First-principles data

Calculations on the reaction GeH3(g) + H* → GeH4(g) (abstraction by a radical) at a surface Si atom on hydrogen-terminated Si(001)-2×1 surface (2.36 nm² supercell) with transition-state theory on HSE06-D3(BJ)//r2SCAN+rVV10 with a ωB97M-V cluster correction (remark: r2SCAN+rVV10 missed its lab check on barriers; a barrierless path may exist) yield a log10 k for the surface reaction of the adsorbed reactant (k in s⁻¹, 800 °C) of 11.9.